Simulation summary

Formula	Space group	System	experimental value	Method	Result
rhombohedral Hg5 Se4 Te1	R3m	-3% biaxial strain in the (0001) plane	-	r2SCAN meta-GGA	volume 30 Å³/atom
hexagonal KSnAs (potassium tin arsenide)	P6_3mc	-	-	WC	computed smallest direct gap 0.459 eV
BaAg2SiS3Se	Cmc21	-	-	DFT (PBEsol)	formation energy -0.9 eV/atom
WTiSn2Se8	C2/m	on the lattice of WTiSn2S8	-	HSE06 hybrid DFT	density of states within about 0.4 eV of the Fermi level 0.310 states/eV per atom
orthorhombic Al5 As3 Se3	Pmm2	at 2 GPa	-	SCAN+rVV10	hole mass (harmonic mean over directions) 0.910 m_e
orthorhombic NiCoSe3 (nickel cobalt selenide)	Cmc2_1	-	-	r2SCAN meta-GGA	volume 17 Å³/atom
hexagonal MnCoGe (manganese cobalt germanide)	P-62m	-	MnCoGe (TiNiSi type, Pnma): saturation moment per atom = 1.38 μB	MS-PBEl	net magnetic moment 1.4 μB/atom
wolframite InTaO4	P2/c	-3% uniaxial strain along [100], other dimensions held	-	HSE06@PBE	computed smallest direct gap 5.782 eV
spinel CdGa2O4	Fd-3m	at 4 GPa	-	PET-MAD-S 1.6+D3(BJ) (machine-learned potential)	volume 11 Å³/atom
monoclinic RuO4 (ruthenium oxide)	C2/c	at 1.5 GPa	-	r²SCAN+D3(BJ)	longest distance from O to its first shell of neighbours 1.688 Å; change in volume -6.919 %
orthorhombic TaMoB (tantalum molybdenum boride)	Cmcm	-	-	DFT (PBEsol)	density of states within about 0.2 eV of the Fermi level 0.369 states/eV per atom
monoclinic F1 Ga1 N1	C2/m	-	-	sX-LDA	volume 18 Å³/atom